formula & space group & theory & result \\
\hline
CsRbCd$_2$SbAs & Imm2 & MACE-MPA-0 (machine-learned potential) & Hill-averaged shear modulus G$_H$ 9.60 GPa; isotropic Young's modulus in the Voigt–Reuss–Hill (VRH) scheme 24.32 GPa; ω$_{max}$(Γ) of the simulation cell 141.8 cm-1; energy of mixing ΔE$_{mix}$ (reference states: CsRbCd$_2$Sb$_2$ and CsRbCd$_2$As$_2$, both in space group P4mm) 5.568 meV per atom; Hill-averaged Poisson ratio 0.267; speed of sound (longitudinal, polycrystalline) 2.453 km/s \\
Na$_2$PdNiO$_4$ & P2/m & PET-OMat-S (machine-learned potential) & Hill-averaged shear modulus G$_H$ 63.88 GPa; isotropic Young's modulus in the Voigt–Reuss–Hill (VRH) scheme 160.2 GPa; Hill-averaged Poisson ratio 0.254 \\
Na$_9$TaV$_2$Te$_{12}$ & P3m1 & PET-MAD-S 1.6 (machine-learned potential) & Hill-averaged shear modulus G$_H$ 7.20 GPa; isotropic Young's modulus in the Voigt–Reuss–Hill (VRH) scheme 19.46 GPa; ω$_{max}$(Γ) of the simulation cell 313.2 cm-1; Hill-averaged Poisson ratio 0.351; speed of sound (longitudinal, polycrystalline) 2.638 km/s; aggregate shear-wave velocity V$_S$ 1.265 km/s \\
CdHg$_3$ZnTe$_5$ & Imm2 & Stillinger-Weber (force field) & Hill-averaged shear modulus G$_H$ 16.32 GPa; isotropic Young's modulus in the Voigt–Reuss–Hill (VRH) scheme 43.62 GPa; Hill-averaged Poisson ratio 0.336; speed of sound (longitudinal, polycrystalline) 3.027 km/s; aggregate shear-wave velocity V$_S$ 1.504 km/s; θ$_D$ from the mean sound velocity 157.3 K \\
NbPt2 & I4/mmm & MACE-MPA-0 (machine-learned potential) & Hill-averaged shear modulus G$_H$ 47.08 GPa; isotropic Young's modulus in the Voigt–Reuss–Hill (VRH) scheme 132.7 GPa; C$_{11}$ 269.6 GPa; C$_{12}$ 268.9 GPa; C$_{13}$ 167.2 GPa; C$_{33}$ 464.9 GPa \\
AgPtCu$_{10}$ & I4/mmm & SevenNet-0 (machine-learned potential) & Hill-averaged shear modulus G$_H$ 37.95 GPa; isotropic Young's modulus in the Voigt–Reuss–Hill (VRH) scheme 104.4 GPa; ω$_{max}$(Γ) of the simulation cell 227.7 cm-1; Hill-averaged Poisson ratio 0.375; speed of sound (longitudinal, polycrystalline) 4.308 km/s; aggregate shear-wave velocity V$_S$ 1.926 km/s \\
Ba$_5$SrSO$_5$ & Cm & SevenNet-0 (machine-learned potential) & Hill-averaged shear modulus G$_H$ 24.99 GPa; isotropic Young's modulus in the Voigt–Reuss–Hill (VRH) scheme 64.17 GPa; ω$_{max}$(Γ) of the simulation cell 339.4 cm-1; energy of mixing ΔE$_{mix}$ (reference states: Ba$_5$SrO$_6$ and Ba$_5$SrS$_6$, both in space group C2/m) 54.39 meV per atom; Hill-averaged Poisson ratio 0.284; speed of sound (longitudinal, polycrystalline) 3.957 km/s \\
Pd5Au3 & Cmmm & PET-MAD-S 1.6 (machine-learned potential) & Hill-averaged shear modulus G$_H$ 36.79 GPa; isotropic Young's modulus in the Voigt–Reuss–Hill (VRH) scheme 102.0 GPa; ω$_{max}$(Γ) of the simulation cell 188.4 cm-1; Hill-averaged Poisson ratio 0.387; speed of sound (longitudinal, polycrystalline) 3.698 km/s; aggregate shear-wave velocity V$_S$ 1.588 km/s \\
Rh$_2$Ni & Pmmn & MACE-MPA-0 (machine-learned potential) & Hill-averaged shear modulus G$_H$ 106.5 GPa; isotropic Young's modulus in the Voigt–Reuss–Hill (VRH) scheme 279.5 GPa; Hill-averaged Poisson ratio 0.313; speed of sound (longitudinal, polycrystalline) 5.953 km/s; aggregate shear-wave velocity V$_S$ 3.108 km/s; θ$_D$ from the mean sound velocity 437.1 K \\
CdMgHg2S3Se & Pm & PET-OMat-S+D3(BJ) (machine-learned potential) & Hill-averaged shear modulus G$_H$ 15.65 GPa; isotropic Young's modulus in the Voigt–Reuss–Hill (VRH) scheme 42.86 GPa; ω$_{max}$(Γ) of the simulation cell 335.4 cm-1; energy of mixing ΔE$_{mix}$ (reference states: CdHg$_3$S$_3$Se and CdMg$_3$S$_3$Se, both in space group Amm2) 7.589 meV per atom; Hill-averaged Poisson ratio 0.369; speed of sound (longitudinal, polycrystalline) 3.616 km/s \\
TaAuAg & P4/nmm & PET-MAD-S 1.6 (machine-learned potential) & Hill-averaged shear modulus G$_H$ 22.86 GPa; isotropic Young's modulus in the Voigt–Reuss–Hill (VRH) scheme 64.73 GPa; C$_{11}$ 157.9 GPa; C$_{12}$ 103.9 GPa; C$_{13}$ 114.3 GPa; C$_{33}$ 179.6 GPa \\
NbPd$_3$Au$_5$ & Imm2 & PET-OMAD-S (machine-learned potential) & Hill-averaged shear modulus G$_H$ 46.16 GPa; isotropic Young's modulus in the Voigt–Reuss–Hill (VRH) scheme 127.5 GPa; ω$_{max}$(Γ) of the simulation cell 197.1 cm-1; energy of mixing ΔE$_{mix}$ (reference states: NbPd$_8$ and NbAu$_8$, both in space group I4/mmm) -74.39 meV per atom; Hill-averaged Poisson ratio 0.381; speed of sound (longitudinal, polycrystalline) 3.872 km/s \\
Ag2SnTe3 & Cmc21 & PET-OMat-S (machine-learned potential) & Hill-averaged shear modulus G$_H$ 10.80 GPa; isotropic Young's modulus in the Voigt–Reuss–Hill (VRH) scheme 29.48 GPa; Hill-averaged Poisson ratio 0.364; speed of sound (longitudinal, polycrystalline) 2.967 km/s; aggregate shear-wave velocity V$_S$ 1.371 km/s; θ$_D$ from the mean sound velocity 141.2 K \\
Hf$_3$ZrTi$_4$Al$_6$ & Imm2 & MACE-MPA-0 (machine-learned potential) & Hill-averaged shear modulus G$_H$ 52.21 GPa; isotropic Young's modulus in the Voigt–Reuss–Hill (VRH) scheme 134.7 GPa; ω$_{max}$(Γ) of the simulation cell 346.5 cm-1; energy of mixing ΔE$_{mix}$ (reference states: Hf$_2$Ti$_2$Al$_3$ and Zr$_2$Ti$_2$Al$_3$, both in space group P6/mmm) 0.353 meV per atom; Hill-averaged Poisson ratio 0.290; speed of sound (longitudinal, polycrystalline) 5.210 km/s \\
CoNbGe$_2$ & P4/nmm & MACE-MPA-0 (machine-learned potential) & Hill-averaged shear modulus G$_H$ 85.56 GPa; isotropic Young's modulus in the Voigt–Reuss–Hill (VRH) scheme 219.9 GPa; C$_{11}$ 262.4 GPa; C$_{12}$ 135.3 GPa; C$_{13}$ 135.7 GPa; C$_{33}$ 207.6 GPa \\
ZnGeN2 & R3m & PET-MAD-S 1.6 (machine-learned potential) & Hill-averaged shear modulus G$_H$ 88.45 GPa; isotropic Young's modulus in the Voigt–Reuss–Hill (VRH) scheme 224.0 GPa; C$_{11}$ 304.2 GPa; C$_{12}$ 107.7 GPa; C$_{13}$ 71.25 GPa; C$_{33}$ 327.4 GPa \\